Q: What does rev-vdW-DF2 give for the reaction AlBrI2* → AlBrI* + I* on Al-terminated Al3Ti(110) (remark: this method missed its lab check)?
A: The forward activation barrier from the adsorbed reactant is 0.02 eV and the transition-state energy referenced to the vapor-phase reactant is -2.34 eV.

Q: What does r2SCAN+rVV10//rev-vdW-DF2 give for the reaction Si3H8* → SiH3SiH2SiH2* + H* on Si-terminated Mo3Si(110) (remark: the same calculation in rev-vdW-DF2 missed its lab check; it probably has a faster way to split)?
A: The forward activation barrier from the adsorbed reactant is 0.20 eV and the transition-state energy referenced to the vapor-phase reactant is -2.06 eV.